DFT results

At the r²SCAN level, Li4Cu2GaGe [P-4m2] shows a density of states at the Fermi level of 0.26 per eV per atom.
At the r²SCAN level, Ga3TiZr5 [P63/mcm, hexagonal] shows a density of states at the Fermi level of 0.73 per eV per atom.